Calculated properties

Within DD-RSH-CAM, a Ge_{Ga} center in ordered Ga0.25Al0.75P (P-43m) (atomically ordered alloy) is found to have a distance from the Ge atom to its nearest neighbour, P (charge +1) of 2.35 Å and a displacement of the Ge atom from the lattice site (charge +1) of 0.01 Å.
Within r²SCAN on HSE06 geometries, F on O's site next to N on O's site in cubic Y2O3 (Ia-3) (charge +1, spin 1/2, about C1 symmetry, nucleus: O with 4 Y at 2.26 to 2.30 Å, 2.95 Å from the atom with the most spin) (remark: in a test radical the isotropic part was over 25% off the all-electron value) is found to have an isotropic ¹⁷O hyperfine coupling a of -5.72 MHz and an axial ¹⁷O hyperfine coupling b (A∥ = a + 2b) of -4.41 MHz.
F_{i} diffusion in Re (rhenium) (P6_3/mmc) (top of the minimum-energy path for diffusion along [001], 3 Re in the first coordination shell of F) was studied in r2SCAN, where its Bader charge of F equals -0.75 e and its Bader volume of F equals 6.6 Å³.
a 4-atom Mg cluster on monolayer 1T-HfS2 (lowest form found, unreacted with the surface) was studied in HSE06+D3(BJ)//r²SCAN+rVV10 (remark: the same calculation in r2SCAN+rVV10 missed its lab check; the program warned about an electronic state), where its binding energy per atom against isolated adatoms (positive if bound) equals 0.04 eV.
Pb on Zn's site in wurtzite ZnO (P63mc) (in its lowest form at each charge) was studied in DD-r²SCAN (remark: not checked against measurements), where its transition level above valence band (+2/+1) equals 1.44 eV, its pressure coefficient of the transition level's height above the valence band (+2/+1) equals -7 meV/GPa and its pressure coefficient of the transition level's depth below the conduction band (+2/+1) equals 22 meV/GPa.
Within LAK on r²SCAN geometries, an O atom (bonded to 1 In and 2 Ga; 3.95 Å from the defect) at interstitial H (charge -1; as a hydroxyl; nearest metals In at 2.5 Å, In at 2.5 Å, In at 2.5 Å, Ga at 2.9 Å and Ga at 3.1 Å) in amorphous In-Ga oxide (In:Ga = 1:2) (remark: such values missed their lab check; a learned potential made the glass; metals trap two of the electrons, and in HSE06 such forms are almost never as stable as charge +1; includes a lasting rearrangement of the glass) is found to have a quadrupole coupling C_Q of ¹⁷O of 3.82 MHz.
Within transition-state theory on RPBE//r²SCAN+rVV10, the etch step (*Ge)GeH2(OH) + HF(g) → *GeH + GeH2F(OH)(g) (HF breaking the last Ge-Ge back bond) on slab of Ge(111) whose top-layer atoms are each capped with one H (periodic slab with a lateral area of 1.25 nm²) (remark: r2SCAN+rVV10 missed its lab check on barriers) is found to have a log10 of the rate of crossing the barrier in s⁻¹ (from the gas at 1 Torr, per free site, 25 °C) of -24.4, a log10 of the rate of crossing the barrier in s⁻¹ (from the gas at 1 Torr, per free site, 250 °C) of -12.7, a log10 of the rate of crossing the barrier in s⁻¹ (from the gas at 1 Torr, per free site, 600 °C) of -6.4, a log10 of the rate constant of crossing the barrier in s⁻¹ (from the adsorbed state, 25 °C) of -19.0 and a log10 of the rate constant of crossing the barrier in s⁻¹ (from the adsorbed state, 250 °C) of -5.6.
The F_{N}-S_{N} complex in wurtzite gallium nitride (P6_3mc) (overall spin moment 0 μB when the defect charge is +3, 1 μB when it is +2, metastable arrangement when it is +3) was studied in r2SCAN (remark: one charge is never the lowest (negative U); the pair isn't bound at some charges; from an extrapolated curve; such values missed their lab check), where its relaxation energy (charge +2, from the geometry of charge +3) equals 1.28 eV.
A Cu_{i} center in diamond cubic silicon (Fd-3m) (uncharged, spin magnetic moment 1 μB) was studied in PBEsol, where its distance from Cu to Si (the 4 nearest Si) equals 2.42 Å and its distance from Cu to Si (the 5th to 10th nearest Si) equals 2.73 Å.
A freestanding 1.22-nm-thick (101)-oriented thin film of Al3Zr (zirconium trialuminide) (I4/mmm) (D0₂₃ structure, symmetric Al-terminated slab of 25 layers, cut 0.49 Å above the next Al atomic plane, T = 300 K, transport direction [010], resolved by projection within atomic spheres) was studied in r2SCAN, where its share of the ballistic conductance (layer 7 from the top, Al) equals 1.1 %, its share of the ballistic conductance (layer 8 from the top, Al) equals 1.5 %, its share of the ballistic conductance (layer 9 from the top, Al) equals 1.1 %, its share of the ballistic conductance (layer 10 from the top, Al) equals 1.1 %, its share of the ballistic conductance (layer 11 from the top, Al) equals 1.0 % and its share of the ballistic conductance (layer 12 from the top, Zr) equals 9.7 %.
thermal ALD of NiSi with a Ni(CH2CHCH2)2 half-cycle followed by a Si2H6 half-cycle on Ni/Si-terminated NiSi(010), axis setting b < a < c (doses: 10 Pa for 2 s then 100 Pa for 10 s, with 5 s purges) was studied in a mean-field microkinetic model on rev-vdW-DF2 (worse than guessing on published processes) (remark: this model missed its lab check; growth from the precursor alone may be false; the precursor already loosens a ligand as it lands; the model has no sink for the precursor's carbon, so any that stays limits growth; saturation is unsure, as dense layers rebuild the surface; by-products leave only because the model's crowding weakens their binding; unlimited, CVD-like growth from an endless supply of gas, off the film's composition, with solid C favoured), where its net Ni growth per cycle (300 °C) equals 140 atoms/nm², its net Si growth per cycle (300 °C) equals 280 atoms/nm², its net Ni growth per cycle (400 °C) equals 12000 atoms/nm² and its net Si growth per cycle (400 °C) equals 24000 atoms/nm².
A Si atom (in Cl2Si; bonded to 2 Cl, and to 3 O of the surface) of the adsorbed product of the step O-H* + O-SiCl3* → (O)2SiCl2* + HCl (earlier: SiCl4 binds at O-H and loses Cl as HCl) on hydroxylated (0001) surface of α-Al2O3 with a bridging OH density of 15.3 nm⁻² (at a coverage of 0.73/nm²) was studied in PBEsol ΔSCF on r²SCAN+rVV10 geometries (remark: not checked against measurements; the product may have lower forms), where its core-level Si 2p3/2 binding-energy shift (relative to Si bonded to 4 Cl in gaseous SiCl4) equals -3.25 eV.
Within r²SCAN+rVV10//rev-vdW-DF2, the reaction AlH2(Cp)* → AlH(Cp)* + H* on Al-terminated NiAl(100) (remark: this method puts whole depositions too far uphill; an adsorbate's ring lies on the surface, and has nearly left its metal) is found to have a reaction energy (each species adsorbed separately) of 0.02 eV.
interstitial-type Na defect near the boundary of a SiO2 layer on Si3N4 (1.6 Å into the amorphous SiO2 from interface 2, bonded to 3 O at charge +1, Fermi level at the VBM of amorphous Si3N4, against bcc Na) was studied in HISS (remark: one site in one model; a hybrid's energy for a metal is a doubtful reference; not checked against measurements), where its formation energy (charge +1) equals -3.86 eV.
The band of the antisymmetric C-H stretch of CH3 bonded to Si (6 modes per cell) at the reacting site after the step O-H* + SiMe3(NMe2) → O-SiMe3* + HNMe2 on a-InGaZnO4 with 6.9 surface OH sites per nm² (lateral cell size 1.2 nm²) was studied in PBEsol (remark: one small patch, and a learned potential made the glass; the product may have lower forms), where its mean length of the stretching bonds equals 1.105 Å.
the aqueous reaction of water with the SiGe model cluster Ge(SiH3)(OH)2-SiH3 that breaks the Ge–Si bond (1 extra explicit H2O, pure water, direct path, no adduct) was studied in r²SCAN-D4/SMD//B3LYP-D4 (remark: this method missed its lab check; the change with temperature is unreliable; ωB97M-V's barriers for Ge and SiGe are far above those from measured etch rates), where its log10 of the Eyring rate per bond in s⁻¹ (80 °C, in pure water) equals -11.7 and its log10 of the Eyring rate per bond in s⁻¹ (160 °C, in pure water) equals -8.4.
Within DD-PBE0 on HSE06 geometries, an Ag_{Al} center in wurtzite aluminum nitride (charge -1, spin 1/2, about C3v symmetry, nucleus: N with 4 Al at 1.91 Å, 5.19 Å from the atom with the most spin) is found to have an isotropic ¹⁴N hyperfine coupling a of 6.29 MHz, an axial ¹⁴N hyperfine coupling b (A∥ = a + 2b) of 1.39 MHz, a quadrupole coupling eQVzz/h of ¹⁴N of 0.19 MHz and a net spin on the atom (in its Voronoi cell) of 0.027 electrons.
Within DD-PBE0 on HSE06 geometries, the F_{O}-Hf_{La} complex in hexagonal lanthanum oxide (defect charge -1, S = 1/2, O position (6 × La, d_avg = 2.73 Å), ~C1 point symmetry) (remark: the cell is far too small for this state) is found to have a net spin on all the F atoms of 0.00 electrons, a net spin on all the Hf atoms of 0.00 electrons, a net spin on all the La atoms of 0.55 electrons and a net spin on all the O atoms of 0.45 electrons.
Within r²SCAN on HSE06 geometries, a K_{Ga} center in beta-gallium oxide (C2/m) (charge +1, spin 3/2, on the Ga site with 4 O at a mean 1.84 Å, about C1 symmetry, nucleus: O with 2 Ga at 1.87 to 1.94 Å and 1 K at 2.35 Å, 3.84 Å from the atom with the most spin) (remark: a lower, rearranged state exists) is found to have a quadrupole coupling eQVzz/h of ¹⁷O of -10.5 MHz and a net spin on the atom (in its Voronoi cell) of 0.680 electrons.
Within rev-vdW-DF2//r²SCAN+rVV10, MoO2Cl2 on GaAs(100)(2×2) terminated by As dimers carrying one H per dimer (coverage 0.78 × 10¹⁴ cm⁻², molecular state) (remark: not checked against measurements) is found to have an adsorption energy (negative if bound) of -0.66 eV.
Within HSE06 + a hydrogenic model with r²SCAN's band mass, an Ag_{Pb} center in rocksalt lead selenide (Fm-3m) (remark: spin-orbit coupling matters here, and is left out; less sure for a partly filled d or f shell; this method missed its lab check) is found to have a transition level above valence band (0/-1) of 0.00 eV and a transition level below conduction band (0/-1) of 0.72 eV.
Within r²SCAN on r²SCAN+rVV10 geometries, an O atom (bonded to C and Al; accepting an H bond from N) of intact adsorbed AlMe2(OiPr) on TiN(111), with a full layer of NH in the places of the next N (coverage 1.08 per nm²) (remark: an idealized termination) is found to have a Bader charge of O (ground state) of -1.37 e.
the reaction Al(acac)Cl2* → Al(acac)Cl* + Cl* on Al/Cu-terminated η2-CuAl(001) (axes b < c < a) (acac: acetylacetonate) was studied in harmonic transition-state theory on RPBE//rev-vdW-DF2 (remark: the saddle has no imaginary mode on a rigid slab), where its log10 of the forward rate constant in s⁻¹ (200 °C) equals 12.3, its log10 of the forward rate constant in s⁻¹ (300 °C) equals 12.3, its log10 of the forward rate constant in s⁻¹ (400 °C) equals 12.3, its log10 of the backward rate constant in s⁻¹ (300 °C, per site at unit coverages) equals 7.7 and its log10 of the reaction probability per collision from the gas (300 °C) equals -3.1.
Pt on Nb's site in NbAl3 (I4/mmm) was studied in RPBE on r²SCAN geometries (remark: not checked against measurements), where its solution energy (against bulk Pt and bulk Nb) equals 0.31 eV.
Within r²SCAN on HSE06 geometries, Y on Hf's site next to Y on Hf's site in monoclinic HfO2 (P21/c) (charge -1, spin 1/2, about C1 symmetry, nucleus: Y with 7 O at 2.17 to 2.31 Å, part of the defect, 2.26 Å from the atom with the most spin) (remark: a lower, rearranged state exists; the isotropic part lacks core polarization) is found to have an isotropic ⁸⁹Y hyperfine coupling a of 3.92 MHz and an axial ⁸⁹Y hyperfine coupling b (A∥ = a + 2b) of -0.24 MHz.
Within B3LYP-D4/C-PCM, the intermediate in the aqueous oxidation of the Si-H bond of Si(SiH3)2F-H (a cluster model of silicon) by H2O2 with F⁻ (3 further explicit waters, etchant at 1 mol/L, its parts already together, multistep oxidation; at this point: adduct) is found to have a Si-H distance (bond to the leaving group) of 1.486 Å, a Si-O distance (new bond) of 1.980 Å and an angle between the new bond and the bond to the leaving group of 87 degrees.
Within HSE06, an O vacancy near the interface of HfO2/SiO2 on Si(001) (model 2) (1.6 Å into the amorphous SiO2 from interface 3, the second interface of SiO2 with HfO2, at a site bonded to 1 Hf + 2 Si) (remark: one site in one model; the defect moves or rebonds away from this site) is found to have a net spin moment (charge state +2) of 0.00 μB and a shortest distance across the vacancy, Si-Hf (charge state +2) of 3.37 Å.
Within r2SCAN, HfO2:Gd (Pca2₁, 6.25% cation-site substitution, 1.56% of O sites vacant for charge balance) (lattice-matched to the polar phase's (111) plane under 0% biaxial strain, own minimum-energy orientation, cation disorder from a single Hf30Gd2O63 SQS) (remark: not checked against measurements) is found to have an energy relative to the polar Pca21 film of 0.0 meV per formula unit.
Within a collision-limit estimate on CCSD(T)//PBE0-D3(BJ), the gas-phase reaction TiCl3(O2CH) → TiCl3 + O2CH (remark: not checked against measurements; a large T1 diagnostic; the program warned about an electronic state) is found to have a log10 of an upper bound on the high-pressure rate constant in s⁻¹ (200 °C) of -25.2, a log10 of an upper bound on the high-pressure rate constant in s⁻¹ (300 °C) of -17.5 and a log10 of an upper bound on the high-pressure rate constant in s⁻¹ (400 °C) of -12.1.
Nb in place of one Al atom in the top plane of the Al/Rh-terminated RhAl(110) surface was studied in BEEF-vdW on rescaled rev-vdW-DF2 geometries (remark: the same calculation in rev-vdW-DF2 missed its lab check on pure metals), where its substitution energy (Nb taken from solid Nb, Al returned to solid Al) equals 1.55 eV and its segregation energy (from the like site 4.3 Å deep, negative if this site is favored) equals -0.30 eV.
Hf on Al's site next to N on O's site in rhombohedral LaAlO3 (R-3c) (in its lowest form at each charge) was studied in HSE06 (remark: not checked against measurements), where its transition level above valence band (+2/0) equals 1.40 eV.
A Ga atom (bonded to 4 O at 1.85 to 1.87 Å) in a-In-Ga-O (cation ratio In:Ga = 1:5) (quenched structure 3, no defects) was studied in r2SCAN (remark: such values missed their lab check; a learned potential made the glass), where its quadrupole coupling C_Q of ⁷¹Ga equals 24.9 MHz and its field-gradient asymmetry η equals 0.24.